DFT results

| Compound | System | Method | Remark | Result |
|---|---|---|---|---|
| V_Si near the Si2N2O/Si(001) interface | 0.9 Å into the Si from interface 2, at a site bonded to 1 N + 1 O + 2 Si | TASK | one site in one model; the carrier is trapped on other atoms nearby; a broken-symmetry spin state; the same calculation in HSE06 missed its lab check | effective correlation energy U (charge 0) 0.80 eV |
| As_Ga near the interface of Al2O3-capped, cation-terminated In0.5Ga0.5As(001) | 0.6 Å into the In0.5Ga0.5As from interface 1, the upper cation-terminated (001) face of In0.5Ga0.5As against Al2O3, site bonded to 2 As + 2 O | DFT-HSE06 | one site in one model; not converged with the cell's size; this method missed its lab check | effective correlation energy U (charge +1) -0.25 eV; effective correlation energy U (charge 0) 1.37 eV; effective correlation energy U (charge -1) -0.02 eV |
| an Al vacancy near the interface of SiO2 on the polar faces of Al0.25Ga0.75N | 5.9 Å into the Al0.25Ga0.75N from interface 1, the metal face, (0001), of Al0.25Ga0.75N against SiO2, at a site bonded to 4 N | DFT-HSE06 | one site in one model; the defect moves or rebonds away from this site; not converged with the cell's size; an unsure charge correction; a broken-symmetry spin state; this method missed its lab check | effective correlation energy U (charge +2) 0.11 eV |
| interstitial H in the near-interface region of the Al2SiO5/GaN(0001) system | defect 3.9 Å deep in GaN from interface 1, gallium face (0001) in contact with Al2SiO5, attached to 1 N when its charge is +1 and 3 Ga when it is -1 | DFT-r2SCAN | one site in one model; the H stays a proton, with its electrons on the stack's own atoms; its depth differs with its charge; the same calculation in HSE06 missed its lab check | effective correlation energy U (charge 0) -1.24 eV |
| interstitial O atom in the vicinity of the a-Al2O3/a-SiO2 interface | 2.6 Å deep in a-Al2O3 from interface 1, coordination 1 Al + 1 Si (q = +1), 1 Al + 1 Si (q = -2) | DFT-HSE06 | one site in one model; includes a wider rearrangement of the stack; the defect moves or rebonds away from this site; not converged with the cell's size; its depth differs with its charge; this method missed its lab check | effective correlation energy U (charge 0) -0.12 eV |
| N replacing O near the interface of an amorphous HfO2 layer on amorphous InGaZn4O7 | distance to interface 2 = 4.0 Å, in a-InGaZn4O7, nearest neighbors 1 × Ga, 2 × Zn | DFT-HSE06 | one site in one model; includes a wider rearrangement of the stack; not converged with the cell's size; this method missed its lab check | effective correlation energy U (charge +3) -1.00 eV |
| Hf on Si's site near the interface of HfO2 on Si(001) | 0.4 Å into the amorphous HfO2 from interface 2, the lower (001) face of Si against HfO2, at a site bonded to 2 O + 2 Si | HISS | one site in one model; includes a wider rearrangement of the stack; not converged with the cell's size; the same calculation in HSE06 missed its lab check | effective correlation energy U (charge +1) 0.64 eV |
| an O vacancy near the interface of amorphous Al2O3 on monolayer WSe2 | 4.1 Å into the amorphous Al2O3 from interface 1, at a site bonded to 4 Al | r²SCAN+rVV10 | one site in one model; includes a wider rearrangement of the stack; not converged with the cell's size; an unsure charge correction; a lower structure may be missing; the same calculation in HSE06 missed its lab check | effective correlation energy U (charge +1) -0.88 eV |